formula  space group  case  theory  E_f [eV]
TiPd3Al  Cmcm  neutral Pd vacancy, Pd-rich  r2SCAN  1.60
Hf2Co3Ni4 intermetallic  C2/m  V_Co⁰ defect, Co-rich  r2SCAN  1.73
Ac2AsTe  Pmmn  V_Te⁰ defect, Te-rich  r2SCAN+rVV10  4.49
sodium lanthanum osmium hydride NaLaOsH6  F-43m  V_La⁰ defect, La-rich  r2SCAN  8.79
GdYGa2O6  Pmc21  neutral Y vacancy, Y-rich  r2SCAN  13.74
alpha-magnesium pyrovanadate  -  v_V⁰ defect, V-rich  r2SCAN  11.35
langasite-type strontium tantalum gallium silicate  -  V_O⁰ defect, O-rich  r2SCAN  5.01
Cu2GeSTe2  Imm2  V_S⁰ defect, S-rich  r2SCAN+rVV10  1.96
MgPd2Au intermetallic  Fm-3m  V_Pd⁰ defect, Pd-rich  r2SCAN  0.75
hafnium orthosilicate  I41/amd  V_Si⁰ defect, Si-rich  r2SCAN  13.75
Tm2RuCd2 intermetallic  I4/mmm  V_Tm⁰ defect, Tm-rich  r2SCAN  2.95
PbSb2O6-type SrSb2O6  P-31m  neutral O vacancy, O-rich  HSE06  3.94
silver iridium sulfide AgIrS2  R-3m  V_S⁰ defect, S-rich  r2SCAN  2.50
indium vanadium oxide InV2O5  Cmcm  v_O⁰ defect, O-rich  r2SCAN  3.83
Na3SbTe3  P213  V_Te⁰ defect, Te-rich  r2SCAN+rVV10  1.73
actinium platinum telluride Ac2PtTe  P63/mmc  V_Te⁰ defect, Te-rich  r2SCAN+rVV10  3.86
Y3InO6  R-3  neutral O vacancy, O-rich  r2SCAN  5.63
Ra3Ru2O7  I4/mmm  neutral O vacancy, O-rich  r2SCAN  3.70
ordered CdTe0.2S0.8  I-4m2  V_S⁰ defect, S-rich  r2SCAN+rVV10  2.91
Ca3Au2Bi2 intermetallic  Immm  V_Bi⁰ defect, Bi-rich  r2SCAN+rVV10  0.88
hafnium vanadium oxide HfVO4  P2/c  v_V⁰ defect, V-rich  r2SCAN+U  8.38
CaHf4N6  C2/m  neutral N vacancy, N-rich  r2SCAN  3.46
rubidium samarium oxide RbSmO2  R-3m  V_O⁰ defect, O-rich  r2SCAN  6.93
strontium gold oxide Sr5Au2O8  I4/mmm  V_Sr⁰ defect, Sr-rich  r2SCAN  6.96
aluminum titanium nitride AlTiN2  R-3m  V_N⁰ defect, N-rich  r2SCAN  3.96
barium chromium rhenium oxide BaCrReO6  P312  V_O⁰ defect, O-rich  r2SCAN  3.91
SiO2  P6222  neutral Si vacancy, Si-rich  r2SCAN  15.51
Tl4SiS4  Cc  neutral Si vacancy, Si-rich  r2SCAN+rVV10  3.85
AsBBa3O3  P63/mmc  V_B⁰ defect, B-rich  r2SCAN  8.93
HoPtIn  P-62m  neutral Ho vacancy, Ho-rich  r2SCAN  3.64
Sc2InSe  P4/nmm  neutral Se vacancy, Se-rich  r2SCAN  4.24
Ge3TeSe2  P-3m1  neutral Te vacancy, Te-rich  r2SCAN+rVV10  1.53